{"compound": "post-reaction complex for the gas-phase ligand metathesis RhCl3 + AlI3 → RhCl2I + AlClI2", "system": "spin multiplicity 1", "method": "ωB97X-D3(BJ)", "Rh–Al bond length (additional bond between the reactants) [Å]": 2.70, "Rh-Al MBO (additional reactant–reactant bond)": 0.13, "Rh–I bond length (additional bond between the reactants) [Å]": 2.51, "Rh-I MBO (additional reactant–reactant bond)": 1.00, "Cl–Al bond length (additional bond between the reactants) [Å]": 2.17, "Cl-Al MBO (additional reactant–reactant bond)": 0.84}